DFT results

Pa<sub>2</sub>NiSi<sub>3</sub> (protactinium nickel silicide) (space group Pmm2, #25) by r2SCAN => volume 18.1 Å³ per atom
intermetallic HfPd<sub>5</sub>Sn (space group P4/mmm, #123) by r2SCAN => states at the Fermi level per eV per atom of its element (Hf 5d) 0.17, states at the Fermi level per eV per atom of its element (Pd 4d) 0.094, states at the Fermi level per eV per atom of its element (Sn 5s) 0.063, states at the Fermi level per eV per atom of its element (Sn 5p) 0.43
intermetallic MnPd<sub>3</sub>Zn<sub>2</sub> (space group Cmmm, #65) by r2SCAN => nearest neighbours (Pd–Zn) 2.62 Å, nearest neighbours (Mn–Pd) 2.69 Å
Ba2Si2Te5 (space group Pna21) by r2SCAN+rVV10 => electron mass (along c) 0.32 m_e, electron mass (along a) 0.70 m_e, electron mass (along b) 1.7 m_e